{"formula": "SnO₂", "sg": "#92", "case": "at p = 6 GPa", "xc": "PET-OMAD-S (machine-learned potential)", "enthalpy with the P6222 phase taken as zero [meV per atom]": -820.5}
{"formula": "low quartz (SiO₂)", "case": "at p = 5 GPa", "xc": "PBEsol", "remark": "doubtful: it includes the strain energy of another functional's geometry", "enthalpy with the P6222 phase taken as zero [meV per atom]": -52.63}
{"formula": "fluorite-type GeO₂", "case": "at p = 6 GPa", "xc": "WC", "remark": "doubtful: it includes the strain energy of another functional's geometry", "enthalpy with the P6222 phase taken as zero [meV per atom]": 249.2}